DFT-PBEsol gives Hf$_4$NbMoN$_6$ (Amm2) (remark: without LO-TO splitting) a maximum zone-center phonon frequency (no LO-TO splitting) of 663 cm-1.

DFT-PBEsol gives Ir$_6$Ge$_2$Si (P$\bar{6}$2m) (remark: without LO-TO splitting) a maximum zone-center phonon frequency (no LO-TO splitting) of 335 cm-1.